First-principles data

compound  case  method  remark  frequency of the a-polarised soft phonon [cm-1]  soft-mode wavenumber along b [cm-1]  frequency of the soft mode polarized along c [cm-1]  soft-mode fraction of the ionic dielectric constant along a  relative contribution of the soft mode to the lattice dielectric constant along b  fraction of the c-axis ionic permittivity due to the soft mode
BaTiO3 perovskite with 2 Ba→K and 2 Ti→Ta substitutions per 8 formula units  one quasi-random cell, stress-free, space group Cm, pseudocubic axes a ≤ b ≤ c  DFT-PBEsol  the same calculation in r2SCAN+rVV10 missed its lab check; the cell is polar, so this may be a frozen ferroelectric's response  153  153  165  0.16  0.16  0.36